Simulation summary

We ran DFT-r2SCAN on an H atom (of a hydroxyl; nearest O at 0.972 and 2.21 Å; its O has In at 2.15 Å (which has 6 O), In at 2.36 Å (6 O), In at 2.47 Å (6 O)) at interstitial H (charge -1; as a hydroxyl; nearest metals In at 2.7 Å, In at 2.9 Å, Ga at 3.1 Å, Ga at 3.2 Å and In at 3.2 Å) in a-In–Ga–Zn–O with cation ratio In:Ga:Zn = 1:2:1 (remark: such values missed their lab check, which had only other elements; a learned potential made the glass; metals trap two of the electrons, and in HSE06 such forms are almost never as stable as charge +1; includes a lasting rearrangement of the glass) and found that its quadrupolar coupling C_Q(²H) is 0.278 MHz and its EFG asymmetry parameter η is 0.00. When the product complex of the gas-phase protolysis Cu(P(CH3)3)Cp + HI → Cu(P(CH3)3)I + CpH (spin singlet) is calculated with ωB97X-D3(BJ), the Cu-C bond length (bond that breaks during the reaction) is 2.11 Å, the Mayer bond index of the Cu-C bond that the reaction cleaves is 0.87, the H-I bond length (bond that breaks during the reaction) is 3.23 Å, the Mayer bond index of the H-I bond that the reaction cleaves is 0.00, the Cu-I internuclear distance for the bond formed in going from reactants to products is 2.49 Å and the MBO(Cu–I) for the bond formed during the reaction is 0.78.